Computed values

HSE06 run on LaAl2Sb (P4/mmm), on the lattice of LaSn2Sb finished: D(E) averaged from about 0.2 eV below to about 0.2 eV above EF = 0.492 states/eV per atom, mean Fermi velocity ⟨vF⟩ = 7.033 10⁵ m/s
GGA-PBEsol run on NbOsAs (#216) finished: computed band gap = 0.17 eV